First-principles data

DFT-HSE06 gives Zn on Y's site in cubic Y2O3 (Ia-3) (on the Y site with 6 O neighbours at a mean 2.28 Å, net spin 2 μB at charge +1 and 1 μB at charge 0) (remark: the same atoms are lower as another defect; the host also self-traps holes; such energies were too low in their lab check) an optical ionization energy (vertical) for hole detrapping from charge +1 of 2.02 eV.
DFT-r2SCAN predicts that the vacancy–lanthanum complex (Va$_\text{O}$–La$_\text{Zr}$) in ordered Hf$_{0.5}$Zr$_{0.5}$O$_2$ (#7) (1Hf+2Zr-coordinated O site (mean 2.11 Å), net spin polarization 1 μB in the -2 charge state and 0 μB in the -3 charge state) (remark: one charge is never the lowest (negative U); such energies were too low in their lab check) has a vertical photoionisation energy for electron release from charge state -3 of 0.83 eV.
DFT-r2SCAN predicts that the lutetium–indium complex (Lu$_\text{Hf}$–In$_\text{Hf}$) in monoclinic HfO$_2$ (total spin moment of 0 μB in the 0 charge state and 1 μB in the -1 charge state) (remark: one charge is never the lowest (negative U); the host also self-traps holes; such energies were too low in their lab check) has an optical ionization energy (vertical) for hole detrapping from charge 0 of 4.55 eV.
DFT-r2SCAN gives Sr on Ga's site in beta-Ga2O3 (C2/m) (on the Ga site with 6 O neighbours at a mean 2.00 Å, net spin 1 μB at charge +2 and 2 μB at charge +1) (remark: the same atoms are lower as another defect; the spin is unsure; may be a broken-symmetry spin state; one charge would lose its carrier to a band; the host also self-traps holes; such energies were too low in their lab check) an optical ionization energy (vertical) for hole detrapping from charge +2 of 0.47 eV.
DD-r²SCAN predicts that the vacancy–germanium complex (Va$_\text{O}$–Ge$_\text{Si}$) in low quartz (SiO$_2$) (total spin moment of 1 μB in the -1 charge state and 0 μB in the -2 charge state) (remark: the same atoms are lower as another defect; such values missed their lab check) has a vertical photoionisation energy for electron release from charge state -2 of 2.83 eV and a vertical PL energy, valence band hole captured by the defect at q = -2 of 7.75 eV.
DD-r²SCAN gives the vacancy–lanthanum complex (Va$_\text{O}$–La$_\text{Al}$) in corundum (Al$_2$O$_3$) (total spin moment of 1 μB in the -1 charge state and 0 μB in the -2 charge state) (remark: the spin is unsure; a lower electronic state was found; such values missed their lab check) a vertical photoionisation energy for electron release from charge state -2 of 2.19 eV and a vertical PL energy, valence band hole captured by the defect at q = -2 of 7.96 eV.
DFT-r2SCAN gives silver on the indium site (Ag$_\text{In}$) in bixbyite In$_2$O$_3$ (at the In site with 6 O neighbors (average distance 2.18 Å), spin moment 0 μB in the +2 charge state and 1 μB in the +1 charge state) (remark: the host also self-traps holes; such energies were too low in their lab check) an optical ionization energy (vertical) for hole detrapping from charge +2 of 0.83 eV.
HISS predicts that arsenic on the germanium site (As$_\text{Ge}$) in tetragonal GeO$_2$ (total spin moment of 1 μB in the 0 charge state and 0 μB in the -1 charge state) (remark: one charge is never the lowest (negative U); such values missed their lab check) has a vertical photoionisation energy for electron release from charge state -1 of 2.33 eV and a vertical PL energy, valence band hole captured by the defect at q = -1 of 2.71 eV.
DFT-r2SCAN gives silver on the zirconium site (Ag$_\text{Zr}$) in baddeleyite (ZrO$_2$) (total spin moment of 1 μB in the +2 charge state and 0 μB in the +1 charge state, with a metastable structure in the +1 charge state) (remark: the same atoms are lower as another defect; one charge would lose its carrier to a band; the host also self-traps holes; such energies were too low in their lab check) an optical ionization energy (vertical) for hole detrapping from charge +2 of 0.59 eV.
HISS gives Ge on Si's site next to a vacancy of C in 4H-SiC (P63mc) (on the hexagonal site of Si and the quasi-cubic site of C, net spin 1 μB at charge -1 and 0 μB at charge -2) (remark: such values missed their lab check) a vertical photoionisation energy for electron release from charge state -2 of 1.27 eV and a vertical PL energy, valence band hole captured by the defect at q = -2 of 2.41 eV.
DFT-r2SCAN gives the germanium–iron complex (Ge$_\text{Ga}$–Fe$_\text{Ga}$) in GaN (total spin moment of 5 μB in the +1 charge state and 4 μB in the 0 charge state) (remark: such energies were too low in their lab check) a vertical photoionisation energy for electron release from charge state 0 of 0.86 eV and a vertical PL energy, valence band hole captured by the defect at q = 0 of 1.50 eV.
DFT-r2SCAN gives the vacancy–titanium complex (Va$_\text{N}$–Ti$_\text{Si}$) in β-Si$_3$N$_4$ (#176) (at the N site with 3 Si neighbors (average distance 1.74 Å), spin moment 1 μB in the -2 charge state and 2 μB in the -3 charge state) (remark: the spin is unsure; such energies were too low in their lab check) a vertical photoionisation energy for electron release from charge state -3 of 0.78 eV and a vertical PL energy, valence band hole captured by the defect at q = -3 of 4.20 eV.